First-principles data

TiPd₄ intermetallic in I4/m was studied in PET-MAD-S 1.6 (machine-learned potential), where its elastic constant C44 equals 84.62 GPa, its ν_VRH equals 0.341, its vL (polycrystal) equals 4.750 km/s, its polycrystalline transverse sound velocity equals 2.336 km/s and its θD from elastic constants equals 316.7 K.

CoNi₂In₂ intermetallic in P3m1 was studied in PBEsol, where its ρ equals 8.863 g/cm^3, its mean NN distance equals 2.469 Å, its a-axis length equals 4.065 Å, its length of lattice vector c equals 5.314 Å and its first-shell ⟨d⟩ at the Ni site equals 2.608 Å.

the aluminum nitride Al₂N in R3̄m was studied in SCAN+rVV10, where its heat of formation equals -0.7 eV per atom.

Al3B2P3As2 in R3m was studied in HSE06, where its heat of formation equals -0.3 eV per atom.

Within HSE06, ZrTiZn in I4mm is found to have a mean atomic volume of 18 Å³ per atom.

the zinc rhodium nickel carbide ZnRh₂NiC in P4/mmm was studied in HSE06, where its bulk modulus B equals 235 GPa.

Within PBEsol on HSE06 bands with spin–orbit coupling, wurtzite AlAs in P6₃mc (-2.4% uniaxial strain along [0001]) (remark: doubtful) is found to have a 300 K mobility of holes in the loading direction of 481.1 cm²/Vs and a μp (⊥ stress, avg., 300 K) of 153.2 cm²/Vs. Experimentally, unstrained AlAs (F-43m) has a hole mobility of 100 cm²/(V s) (300 K).

Within PBEsol, AlIn₃O₄F₄ in P3m1 is found to have a heat of formation of -2.2 eV per atom.

Within optB88-vdW, ZnSiSb₂ in I4̄2d is found to have a calculated lowest direct band-gap energy E_dir of 0.213 eV.

Within PBEsol, SnPb₃STeSe₂ in Pmm2 is found to have a mean atomic volume of 29 Å³ per atom.

Within PBEsol, SrSn2S3 in P-3m1 is found to have an electron effective mass of 0.20 m₀.

rhombohedral graphite (C) in R3̄m (at 4 GPa) was studied in rev-vdW-DF2, where its lowest optical phonon frequency at Γ (imaginary shown as negative) equals 846.0 cm^-1.